Calculated properties

- freestanding Hf0.5Zr0.5O2 membrane with (101) faces and 5 cation layers, derived from the tetragonal P42/nmc polymorph, indexed using lattice parameters 3.6, 3.6 and 5.2 Å, Hf planes alternating with Zr planes, 2 O-to-NH exchange(s) per 45 Å² on each of the two surfaces: r2SCAN+rVV10 (remark: not checked against measurements; the bare film is only metastable; sensitive to the arrangement of H) ionisation potential shift relative to the clean slab (measured from the bulk valence band maximum, averaged over the two faces) -0.95 eV
- free-standing (100) film of 6 cation layers cut from body-centred tetragonal (P42/mnm) GaN, hkl for a 5.5 × 5.5 × 3.2 Å cell, 2×1 in-plane cell, +4 H2O per face per 35 Å²: one-shot HSE06 on r2SCAN+rVV10 orbitals and geometries (remark: not checked against measurements; sensitive to the arrangement of H) ionisation potential shift relative to the clean slab (measured from the bulk valence band maximum, averaged over the two faces) -1.52 eV
- freestanding ZrO2 membrane with (011) faces and 8 cation layers, derived from the polar oIII polymorph (Pca2_1), polar along c, each face carrying 3 NH3 per 38 Å² surface cell: r2SCAN+rVV10 (remark: not checked against measurements; the bare film is only metastable; it may have no barrier to the lower form; some molecules are loosely bound and turn easily; sensitive to the arrangement of H; only metastable) ionisation potential shift relative to the clean slab (measured from the bulk valence band maximum, averaged over the two faces) -0.89 eV
- freestanding HfO2 membrane with (101) faces and 8 cation layers, derived from the polar oIII polymorph (Pca2_1), polar axis ∥ c, 1×2 cell (73 Å²), F⁻ added on the (+) face and O→F substitution on the (−) face, 3 each per cell: r2SCAN+rVV10 (remark: not checked against measurements; the bare film is only metastable) ionisation potential shift relative to the clean slab (measured from the bulk valence band maximum, averaged over the two faces) 1.00 eV